{"compound": "Ni4LaSi", "space_group": "Cmmm", "method": "DFT (r2SCAN)", "cell volume per atom [Å³ per atom]": 14.2}
{"compound": "Fe3MnBi4O12", "space_group": "P1", "method": "r2SCAN+U", "cell volume per atom [Å³ per atom]": 13.4}
{"compound": "CF4", "space_group": "C2/c", "method": "r2SCAN+D4", "formation enthalpy [eV atom⁻¹]": -2.02}
{"compound": "AlNb2B6", "space_group": "P6/mmm", "method": "DFT (r2SCAN)", "net magnetic moment μ [μ_B/atom]": 0.00}
{"compound": "CuY2O4", "space_group": "Cmce", "method": "r2SCAN+U", "crystal density [g/cm3]": 5.77, "E_compound − E_competing phases [meV per atom]": 23}
{"compound": "Ti3Fe3Li4Sb2O16", "space_group": "P1", "method": "r2SCAN+U", "remark": "not an altermagnet", "maximum spin polarization of the current over all directions [%]": 0.00, "largest altermagnetic splitting between spin-up and spin-down bands [eV]": 0.00, "mean altermagnetic spin-splitting energy ⟨ΔE⟩ [eV]": 0.000}
{"compound": "ordered Mg0.5Hg0.5O", "space_group": "R-3m", "method": "HSE06, with r2SCAN's spin-orbit correction", "calculated bandgap of the PV cell absorber [eV]": 3.08}
{"compound": "Bi2Sr5Te2Se6", "space_group": "P-3m1", "system": "light: sun, lifetime: 1, gap: G0W0, bands: semilocal", "method": "AMSET (on r2SCAN's bands)", "μ_n in the cell [cm² V⁻¹ s⁻¹]": 141.5, "hole mobility in the cell [cm² V⁻¹ s⁻¹]": 31.6}